Calculated properties

With PBEsol, we obtain for BaZn$_2$AlGe(1 0 0) (I4mm) (film thickness 13.3 Å) a workfunction of 3.39 eV.
With PBEsol, we obtain for a neutral missing zinc atom in PtCu$_6$Zn (P4/mmm) (32 atoms per supercell) a D(E) averaged from about 0.4 eV below to about 0.4 eV above E$_F$ of 0.313 states/eV per atom.
With PBEsol, we obtain for a silicon-for-germanium substitution in copper germanium sulfide (Imm2) (1 of 5 replaced) a substitution energy of -0.72 eV.
With HSEsol, we obtain for a sheet of indium monotelluride (R$\bar{3}$m) (1L) an electron effective mass m* of 0.14 m_0.
With rVV10, we obtain for silicon(1 0 0) (C2/m) (H-terminated 12.0 Å slab) an EA of 3.74 eV.
Calculations on a sheet of VSnS$_2$Se$_2$ (P2/m) (1L) with vdW-DF-C09 yield a workfunction of 5.68 eV.
With SevenNet-l3i5 (machine-learned potential), we obtain for La$_4$Ni$_3$Pt$_3$Mn$_2$Si$_8$ (C2) an isotropic shear modulus μ (Hill approximation) of 42.46 GPa, a polycrystalline Young's modulus (Hill) of 112.2 GPa, a maximum phonon frequency at Γ (simulation cell) of 366.9 cm⁻¹, a mixing enthalpy with respect to P$\bar{4}$m2 La$_2$Ni$_3$MnSi$_4$ and P$\bar{4}$m2 La$_2$Pt$_3$MnSi$_4$ of -12.21 meV atom⁻¹, a ν (Hill average) of 0.322 and a v$_L$ (polycrystal) of 4.497 km s⁻¹.
Calculations on Y$_2$Pt$_2$In(1 0 0) (P4/mbm) (film thickness 3.8 Å) with HSE06 (remark: doubtful: it includes the strain energy of another functional's geometry) yield a γ$_{surf}$ of 1.36 J/m^2.
With r2SCAN, we obtain for the (100) surface of MgHg2Zn2Se5 (I-4m2) (8.3 Å film) a theoretical energy gap of 1.49 eV.
Calculations on a mercury-for-zinc substitution (site 1 of 3) in MgCdZn$_6$S$_8$ (P$\bar{4}$2m) (1 of 12 replaced) with evGW@r2SCAN yield a theoretical largest spacing between adjacent energy levels near the Fermi level of 3.282 eV and a theoretical gap between the highest occupied and lowest unoccupied levels of 3.282 eV.
Calculations on the (10-10) surface of ZrNiAuAl (P-3m1) (3.7 Å film) with r2SCAN+SOC (remark: doubtful: it includes the strain energy of another functional's geometry) yield a γ$_{surf}$ of 2.19 J/m^2.
Calculations on the (100) surface of PbSnSe2 (P4/nmm) (8.5 Å film) with r2SCAN yield an ionisation energy of 4.51 eV.
Calculations on the (110) surface of Cs2RbScF6 (Fm-3m) (6.6 Å film) with HSE06 yield a theoretical minimum direct energy gap of 7.053 eV.
Calculations on neutral ruthenium on the titanium site in K$_2$TiRuO$_6$ (Fm$\bar{3}$m) (40 atoms per supercell) with r2SCAN yield a D(E) averaged from about 0.4 eV below to about 0.4 eV above E$_F$ of 0.485 states/eV per atom.
Calculations on Mg$_2$NbPd$_3$(1 0 1) (P4/mmm) (film thickness 8.5 Å) with PBEsol yield a γ$_{surf}$ of 1.85 J/m^2.
With r2SCAN+rVV10, we obtain for a neutral missing scandium atom in Sc$_2$AgGa (Fm$\bar{3}$m) (32-atom supercell, elemental reference states) a formation enthalpy of 2.29 eV.
With r2SCAN, we obtain for HfZrN2 (P-6m2) a lattice parameter a of 3.159 Å and a cell length c of 5.455 Å.
Calculations on HfZr$_3$Mo$_2$Si$_4$ (Amm2) with PET-MAD-S 1.6 (machine-learned potential) yield a bulk elastic modulus of 160 GPa.
With r2SCAN+D3(BJ), we obtain for AcZnPO(1 0 0) (P4/nmm) (film thickness 6.1 Å) an EA of 2.83 eV.
Calculations on the (10-10) surface of PdNi3 (R-3m) (5.2 Å film) with HSE06 yield a net magnetization of 0.84 μ_B/atom.
With PBEsol, we obtain for Li$_4$HfTi$_3$Rh$_4$Pb$_4$ (P$\bar{4}$3m) an electron effective mass m* of 1.05 m_0.
Calculations on the (010) surface of LuH2O2Cl (P21/m) (5.2 Å film) with HSE06 yield a theoretical energy gap of 5.80 eV.
With r2SCAN, we obtain for InGa$_2$AlSe$_6$ (C2/c) (remark: doubtful: a label or description may not fit the structure that was computed) a lattice parameter a of 12.65 Å, a unit-cell parameter b of 11.59 Å, a cell length c of 6.696 Å, a density of 5.235 g/cm^3, a mean nearest-neighbour (NN) spacing of 2.452 Å and a β angle of the conventional unit cell of 102.5 °.
Calculations on TiMnO$_4$(0 0 1) (P2/c) (film thickness 7.3 Å) with HISS (remark: not the ground state; doubtful: it includes the strain energy of another functional's geometry) yield a γ$_{surf}$ of 1.59 J/m^2.
Calculations on a cobalt-for-niobium substitution (12-fold site) in Nb$_5$Se$_4$ (I4/m) (1 of 15 replaced) with HSE06 yield a substitution energy of 0.97 eV.
With r2SCAN, we obtain for an indium-for-gold substitution in Y$_5$Au$_2$Sb (I4/mcm) (1 of 8 replaced) a lattice parameter a of 8.132 Å, a cell length c of 13.00 Å, a mean dopant-site bond length (CN = 9) of 3.132 Å and an atomic volume change ΔΩ/Ω$_0$ of 1.043 %.
Calculations on neutral barium on the bismuth site in BaAu$_3$Bi$_3$ (P6$_3$/m) (28 atoms per supercell) with r2SCAN yield a mean outward relaxation of the nearest neighbours around the defect of -0.053 Å and a max. displacement of host atoms of 0.240 Å.
With r2SCAN+D4, we obtain for Rb5H3Cl2 (C2/m) an enthalpy of formation of -1.06 eV atom⁻¹.
Calculations on LaFeGe$_3$(1 0 0) (I4mm) (film thickness 8.6 Å) with PBEsol yield a mean nearest-neighbour (NN) spacing of 2.482 Å, a film thickness (nucleus to nucleus) of 6.620 Å and a separation of the closest pair of atoms of 2.269 Å.
With vdW-DF-cx, we obtain for a lutetium-for-calcium substitution in SrCa$_2$As$_2$ (P$\bar{3}$m1) (1 of 12 replaced) (remark: doubtful: it includes the strain energy of another functional's geometry) a substitution energy of 0.99 eV.
With r2SCAN, we obtain for a barium-for-lanthanum substitution in La$_2$Ir$_3$CoSi$_4$ (P$\bar{4}$m2) (1 of 6 replaced) a D(E) averaged from about 0.4 eV below to about 0.4 eV above E$_F$ of 0.464 states/eV per atom.
With PBEsol, we obtain for AgZnTe$_2$(1 1 0) (I$\bar{4}$2d) (film thickness 8.8 Å) a γ$_{surf}$ of 0.35 J/m^2.